{"compound": "BiAlF6", "space_group": "R-3", "method": "r2SCAN", "gap slope with pressure [meV/GPa]": -18.7, "theoretical gap slope with log volume [eV]": 0.35, "theoretical least direct gap slope with log volume [eV]": 0.35, "hydrostatic bulk modulus [GPa]": 18.6}